Computed values

According to binary-encounter-Bethe (BEB) theory on G0W0 levels//ωB97X-D3(BJ), gaseous HfCl3(OCH2CF3) (name: trichloro(2,2,2-trifluoroethoxo)hafnium) (remark: not checked against measurements) has an electron-impact TICS at 100 eV of 21.9 Å², an electron-impact TICS at 200 eV of 18.2 Å², an electron-impact TICS at 500 eV of 11.1 Å² and an electron-impact TICS at 1000 eV of 6.83 Å².

According to binary-encounter-Bethe (BEB) theory on G0W0 levels//ωB97X-D3(BJ), gaseous In(OAc)3 (name: tris(acetato)indium) (remark: not checked against measurements) has an electron-impact TICS at 100 eV of 27.0 Å², an electron-impact TICS at 200 eV of 22.9 Å², an electron-impact TICS at 500 eV of 14.3 Å² and an electron-impact TICS at 1000 eV of 8.86 Å².

At the binary-encounter-Bethe (BEB) theory on G0W0 levels//ωB97X-D3(BJ) level, gaseous Nb(O)H(OiPr)2 (name: hydridodiisopropoxooxoniobium) (remark: not checked against measurements) shows an electron-impact TICS at 100 eV of 26.7 Å², an electron-impact TICS at 200 eV of 21.7 Å², an electron-impact TICS at 500 eV of 13.0 Å² and an electron-impact TICS at 1000 eV of 7.91 Å².

According to binary-encounter-Bethe (BEB) theory on G0W0 levels//ωB97X-D3(BJ), gaseous HfCl4(NHMe2) (name: tetrachloro(dimethylamine)hafnium) (remark: not checked against measurements) has an electron-impact TICS at 100 eV of 25.2 Å², an electron-impact TICS at 200 eV of 19.6 Å², an electron-impact TICS at 500 eV of 11.3 Å² and an electron-impact TICS at 1000 eV of 6.82 Å².

At the binary-encounter-Bethe (BEB) theory on G0W0 levels//ωB97X-D3(BJ) level, gaseous TiCl4(SMe2) (name: tetrachloro(dimethyl sulfide)titanium) (remark: not checked against measurements) shows an electron-impact TICS at 100 eV of 26.3 Å², an electron-impact TICS at 200 eV of 20.4 Å², an electron-impact TICS at 500 eV of 11.7 Å² and an electron-impact TICS at 1000 eV of 7.03 Å².

According to binary-encounter-Bethe (BEB) theory on G0W0 levels//ωB97X-D3(BJ), gaseous BH3(AsH3) (name: (arsine)trihydridoboron) (remark: not checked against measurements) has an electron-impact TICS at 100 eV of 8.07 Å², an electron-impact TICS at 200 eV of 5.98 Å², an electron-impact TICS at 500 eV of 3.32 Å² and an electron-impact TICS at 1000 eV of 1.97 Å².

According to binary-encounter-Bethe (BEB) theory on G0W0 levels//ωB97X-D3(BJ), gaseous Si(O)H(OH) (name: hydrido(hydroxo)oxosilicon) (remark: not checked against measurements) has an electron-impact TICS at 100 eV of 6.72 Å², an electron-impact TICS at 200 eV of 5.58 Å², an electron-impact TICS at 500 eV of 3.39 Å² and an electron-impact TICS at 1000 eV of 2.08 Å².

At the binary-encounter-Bethe (BEB) theory on G0W0 levels//ωB97X-D3(BJ) level, gaseous Sb(OH)3 (name: trihydroxoantimony) (remark: not checked against measurements) shows an electron-impact TICS at 100 eV of 9.97 Å², an electron-impact TICS at 200 eV of 8.25 Å², an electron-impact TICS at 500 eV of 5.01 Å² and an electron-impact TICS at 1000 eV of 3.08 Å².

According to binary-encounter-Bethe (BEB) theory on G0W0 levels//ωB97X-D3(BJ), gaseous N2H4 (name: hydrazine) (remark: not checked against measurements) has an electron-impact TICS at 100 eV of 5.61 Å², an electron-impact TICS at 200 eV of 4.56 Å², an electron-impact TICS at 500 eV of 2.72 Å² and an electron-impact TICS at 1000 eV of 1.66 Å².

According to binary-encounter-Bethe (BEB) theory on Hartree-Fock orbitals with an ωB97M-V threshold, gaseous SiMe3(hfac) (name: (hexafluoroacetylacetonato)trimethylsilane) (remark: not checked against measurements) has an electron-impact TICS at 100 eV of 25.5 Å², an electron-impact TICS at 200 eV of 22.1 Å², an electron-impact TICS at 500 eV of 13.9 Å² and an electron-impact TICS at 1000 eV of 8.72 Å².

At the binary-encounter-Bethe (BEB) theory on G0W0 levels//ωB97X-D3(BJ) level, gaseous SiH(OEt)3 (name: triethoxysilane) (remark: not checked against measurements) shows an electron-impact TICS at 100 eV of 25.3 Å², an electron-impact TICS at 200 eV of 20.4 Å², an electron-impact TICS at 500 eV of 12.1 Å² and an electron-impact TICS at 1000 eV of 7.40 Å².

According to binary-encounter-Bethe (BEB) theory on G0W0 levels//ωB97X-D3(BJ), gaseous Cu(OH)2 (name: dihydroxocopper) (remark: not checked against measurements) has an electron-impact TICS at 100 eV of 7.55 Å², an electron-impact TICS at 200 eV of 6.93 Å², an electron-impact TICS at 500 eV of 4.73 Å² and an electron-impact TICS at 1000 eV of 3.08 Å².

At the binary-encounter-Bethe (BEB) theory on G0W0 levels//ωB97X-D3(BJ) level, gaseous TaCl4(NHMe) (name: tetrachloro(methylamido)tantalum) (remark: not checked against measurements) shows an electron-impact TICS at 100 eV of 22.7 Å², an electron-impact TICS at 200 eV of 17.6 Å², an electron-impact TICS at 500 eV of 10.2 Å² and an electron-impact TICS at 1000 eV of 6.13 Å².

At the binary-encounter-Bethe (BEB) theory on G0W0 levels//ωB97X-D3(BJ) level, gaseous GeHF2 (name: difluorogermyl radical) (remark: not checked against measurements) shows an electron-impact TICS at 100 eV of 5.68 Å², an electron-impact TICS at 200 eV of 4.92 Å², an electron-impact TICS at 500 eV of 3.11 Å² and an electron-impact TICS at 1000 eV of 1.94 Å².

At the binary-encounter-Bethe (BEB) theory on G0W0 levels//ωB97X-D3(BJ) level, gaseous Hf(O)H2 (name: dihydridooxohafnium) (remark: not checked against measurements) shows an electron-impact TICS at 100 eV of 7.39 Å², an electron-impact TICS at 200 eV of 5.89 Å², an electron-impact TICS at 500 eV of 3.49 Å² and an electron-impact TICS at 1000 eV of 2.12 Å².

According to binary-encounter-Bethe (BEB) theory on G0W0 levels//ωB97X-D3(BJ), gaseous W(vinyl)F5 (name: pentafluoro(vinyl)tungsten) (remark: not checked against measurements) has an electron-impact TICS at 100 eV of 14.6 Å², an electron-impact TICS at 200 eV of 13.0 Å², an electron-impact TICS at 500 eV of 8.35 Å² and an electron-impact TICS at 1000 eV of 5.26 Å².